Calculated properties

OH- and NH-terminated β-Si3N4(0001) (6.0 OH/nm², 6.0 NH/nm²), reaction O-H* + Hf(NMe2)4 → O-Hf(NMe2)3* + HNMe2 (Hf(NMe2)4 = tetrakis(dimethylamido)hafnium), surface cell area 1.50 nm², p = 10 Pa
functional: transition-state theory on optB88-vdW//r2SCAN+rVV10
remark: r2SCAN+rVV10 missed its lab check on sticking probabilities; a lower path may exist; the slab has a lower form
log10 of the back-reaction rate constant in s⁻¹ at 250 °C: 8.1
base-10 logarithm of the reactive sticking coefficient, 250 °C: 0.0

bare RuAl(110) surface, surface Al atom (bonded to 6 Ru and 3 Al, and to In of the adsorbate; level with the adsorbate-free surface's top heavy atom; one of 2 alike) beside reacted InMe3 (split into CH3In (on Al and Ru) and 2 × CH3 (on Al and Ru)), coverage = 1.00/nm2
functional: RPBE ΔSCF on r2SCAN+rVV10 geometries
remark: its lab check passed, but had no case like this; other products may be lower
aluminum 2p3/2 core-electron binding energy shift (ΔCEBE) from the same level in the substrate: 0.26 eV

bare Mo(110), C atom (in C12H11Mo; bonded to H, 2 C and Mo; one of 6 alike) of reacted Mo(C6H6)2 (split into C12H11Mo (on Mo) and H (on Mo)), coverage 0.89 per nm²
functional: PBEsol ΔSCF on r2SCAN+rVV10 geometries
remark: its lab check passed, but had no case like this; other products may be lower
C 1s binding energy (referenced to the Fermi level, calibrated to one measured line): 284.59 eV

4H-SiC, C_Si-C_i associate, 4H polytype, charge +2, on the Si site with 4 C at 1.88 to 1.89 Å, atom: C with 3 C at 1.40 to 1.46 Å, part of the defect
functional: r²SCAN
ground-state Bader charge of C: -0.08 e

amorphous In-Ga-Zn oxide (In:Ga:Zn = 2:1:2), 12 non-hydroxyl O atoms (those within 4 Å of the defect) at interstitial H (charge -1; as a hydroxyl; nearest metals Zn at 2.3 Å, Ga at 2.5 Å, Ga at 2.5 Å, Zn at 2.6 Å and Zn at 2.8 Å)
functional: r²SCAN
remark: not checked against measurements; a learned potential made the glass; metals trap two of the electrons, and in HSE06 such forms are almost never as stable as charge +1; without the cell's charged background, about 0.2 eV higher per unit of positive charge
mean initial-state O 1s core-level shift (CLS) in binding energy vs. the same atoms without the defect: -0.07 eV

gas-phase negative ion formation via e⁻ + ReOBr → ReO⁻ + Br
functional: CCSD(T)//ωB97X-D3(BJ)
remark: not checked against measurements; some of this molecule's thresholds have a large triples correction
minimum energy thermochemically required for the reaction at 0 K: 2.46 eV

surface decomposition of CH3C(CH3)N* to CH3C(CH2)N* + H* on the Si termination of TaSi2(10-12)
functional: harmonic transition-state theory on r2SCAN+rVV10//rev-vdW-DF2
remark: the same calculation in rev-vdW-DF2 missed its lab check on barriers
log₁₀ of the forward rate constant k_f (s⁻¹) at 200 °C: 0.7
log₁₀ of the forward rate constant k_f (s⁻¹) at 300 °C: 2.7
log₁₀ of the forward rate constant k_f (s⁻¹) at 400 °C: 4.1

sinoite (Si2N2O), Al_Si-V_O associate, charge 0, spin 1/2, about C1 symmetry, nucleus: Si with 3 N at 1.71 Å, with the most spin
functional: r2SCAN on HSE06 geometries
remark: this charge is never the stable one; the isotropic part lacks core polarization
isotropic ²⁹Si hyperfine parameter A_iso: -375 MHz
A_dip(²⁹Si) (A∥ = A_iso + 2A_dip): -36.4 MHz

the aqueous oxidation of the Si-Si bond of SiF3-Si(SiH3)3 (a cluster model of silicon) by HO2⁻, 3 further explicit waters, etchant at 1 mol/L, multistep oxidation
functional: PBE0-D3(BJ)/SMD//B3LYP-D4
remark: this method missed its lab check
activation free energy at 25 °C (largest rise from the reactants or any earlier minimum): 25.9 kJ mol⁻¹
log10 of the Eyring rate constant per bond (s⁻¹) at 25 °C and 1 M etchant: 8.3

Os in P63/mmc, Si diffusing by the vacancy mechanism, replacing osmium, with an osmium-site vacancy as its partner
functional: RPBE on r2SCAN geometries
remark: the same calculation in r2SCAN missed its lab check on differences between solutes
activation energy for diffusion including vacancy formation, thermal equilibrium vacancies: 4.99 eV
activation energy for diffusion with a frozen-in vacancy concentration: 1.92 eV

antipolar orthorhombic (Pbca) Hf0.5Zr0.5O2 with Sc on 6.25% of the cation sites and compensating vacancies on 1.56% of the O sites, clamped to the polar phase's (111) plane at -3% biaxial strain, in its own lowest orientation, one quasi-random Hf15Zr15Sc2O63 cell
functional: r2SCAN+rVV10
remark: not checked against measurements
smallest of the three pseudocubic lattice parameters: 4.970 Å
intermediate-length cell edge in the pseudocubic setting: 5.021 Å
longest pseudocubic axis: 5.172 Å

Ru(EtCp)2 adsorbed on Ru(0001) precovered with 7.5 NH per nm², periodic surface cell of 1.59 square nanometres
functional: r2SCAN+rVV10//rev-vdW-DF2
remark: the same calculation in rev-vdW-DF2 missed its lab check on clean surfaces
binding energy to the surface (negative if bound): -1.32 eV

elementary step CHOH* → CH* + OH* on NiSi(111) with mixed Ni/Si termination
functional: harmonic transition-state theory on RPBE//rev-vdW-DF2
log₁₀ of the forward rate constant k_f (s⁻¹) at 200 °C: 12.4
log₁₀ of the forward rate constant k_f (s⁻¹) at 300 °C: 12.6
log₁₀ of the forward rate constant k_f (s⁻¹) at 400 °C: 12.7
log10 of the reverse rate coefficient in s⁻¹ per surface site at 300 °C, for unit coverages of the reacting species: -4.2

low-density amorphous structure of InGaZnO4 at 4.75 grams per cubic centimetre, Zn atom (neighbours O at 1.84, 1.90 and 1.95 Å; nearest metal In at 2.89 Å; 2.28 Å from the defect) at an O vacancy (charge +2; the missing O was bonded to 1 In, 1 Ga and 1 Zn; nearest metals Zn at 2.3 Å, In at 3.3 Å, Ga at 3.3 Å and In at 3.6 Å)
functional: HSE06 on r2SCAN geometries
remark: such values missed their lab check; a learned potential made the glass
⁶⁷Zn quadrupolar coupling constant C_Q: 52.9 MHz
electric-field-gradient (EFG) asymmetry η: 0.49

a-Ga2O3, O atom (bonded to 3 Ga; 3.06 Å from the defect) at interstitial H (charge -1; as H on metal; nearest metals Ga at 1.5 Å, Ga at 1.9 Å, Ga at 2.9 Å, Ga at 3.2 Å and Ga at 3.3 Å)
functional: LAK on r2SCAN geometries
remark: such values missed their lab check; a learned potential made the glass; usually not the lowest form at this charge
¹⁷O QCC (C_Q): 5.29 MHz

amorphous SiO2 with 4.1×10¹⁴ OH/cm², tricarbonyl(trimethylenemethane)ruthenium adsorbed on a full inhibitor layer of 1,3-dimethylimidazol-2-ylidene (bound by IMe + H* → C5H9N2*; 0.7 per nm²), 1.45 nm² periodic slab model
functional: transition-state theory on r2SCAN+rVV10
remark: not checked against measurements; one patch of a glass that a learned potential made; the slab has a lower form; with estimated vibrations
Arrhenius activation energy for molecular desorption (250 °C): 0.60 eV
log10 A (s⁻¹), molecular desorption, 250 °C: 17.6
log10 of the molecular desorption rate constant in s⁻¹ at 150 °C: 10.4
log10 of the molecular desorption rate constant in s⁻¹ at 250 °C: 11.8
log10 of the molecular desorption rate constant in s⁻¹ at 350 °C: 12.7

In-Zn-O in the amorphous phase (In:Zn at. ratio 1:1), O atom (bonded to 4 Zn; 2.96 Å from the defect) at an O vacancy holding one H (charge +1; as H on metal; the missing O was bonded to 2 In and 1 Zn; nearest metals Zn at 1.9 Å, In at 1.9 Å, In at 2.1 Å, Zn at 3.4 Å and Zn at 3.5 Å)
functional: r²SCAN
remark: not checked against measurements; a learned potential made the glass; without the cell's charged background, about 0.2 eV higher per unit of positive charge; with the core hole its sign may differ
O 1s binding energy shift in the initial-state approximation, relative to the O mean in the pristine film: 0.63 eV
O 1s BE shift (initial state only, same atom, defective minus pristine): 0.24 eV

H2S on a Ge(100)-(2×1) slab whose dimer atoms each carry one H, molecular adsorption, coverage 0.78 nm⁻²
functional: RPBE-D3//r2SCAN+rVV10
remark: not checked against measurements
ΔE_ads (negative means binding): -0.22 eV

gas-phase dissociation MoCl2(OEt) → MoCl(OEt) + Cl
functional: ωB97M-V//ωB97X-D3(BJ)
remark: not checked against measurements
bond dissociation energy D_0: 4.24 eV

Ni at the Cu Σ3 (112)[1-10] symmetric tilt GB (fcc), one solute per 0.63 nm² of boundary area
functional: r²SCAN
remark: not checked against measurements
solute segregation energy at the fracture surface, lowest-energy site of both surfaces, relative to a substitutional site in bulk Cu (negative means attraction to the surface): -0.01 eV

ferroelectric orthorhombic ZrO2, Sr_Zr center
functional: DD-RSH-CAM
trap level E_t − E_v (2−/0): 1.81 eV
trap depth E_c − E_t (2−/0): 4.65 eV

ZrO2 (polar orthorhombic Pca2₁) doped with Sc on 6.25% of the cation sublattice and charge-balanced by vacancies on 1.56% of O sites, (001) thin film under +3% biaxial strain, one quasirandom Zr30Sc2O63 supercell
functional: r2SCAN+rVV10
cell volume normalised by the number of cation sites: 35.38 Å³
mean polar displacement of the anions from their fluorite sites: 0.230 Å
average in-plane stress (positive = tensile, negative = compressive): 10.7 GPa

a rearranged form of amorphous Al2O3 with F, after replacing 0.9 O per nm² by 2 F each, 1.11 nm² cell
functional: HSE06//r2SCAN+rVV10
remark: one patch of a glass that a learned potential made
E_HOMO of the slab's top half (vs. vacuum level): -9.68 eV
E_CBM − E_vac for the slab's top half: -3.12 eV

cubic Y2O3 in Ia-3, Si_Y center, charge state +1, at the Y site coordinated by 6 O at 2.25–2.33 Å
functional: r²SCAN
remark: such values missed their lab check, which had only other elements
initial-state Y 3d BE shift vs. pristine bulk (one atom, 3.5 Å from defect center): 0.12 eV
initial-state Y 3d BE shift vs. pristine bulk (one atom, 3.6 Å from defect center): 0.12 eV
initial-state Y 3d core-level binding energy shift relative to the pristine crystal, averaged over 2 atoms at 3.7 Å from the defect center (lower value of 2 inequivalent site types at that distance): 0.24 eV
average initial-state Y 3d core-level shift (CLS, binding-energy scale) from pristine bulk for 4 atoms in the shell 3.7 Å from the defect center, higher in value of the shell's 2 environments: 0.41 eV
Y 3d binding-energy shift from the defect-free crystal in the initial-state approximation (average of 2 atoms 3.8 Å from the defect center): 0.42 eV
Y 3d binding-energy shift from the defect-free crystal in the initial-state approximation (average of 2 atoms 4.0 Å from the defect center): 0.66 eV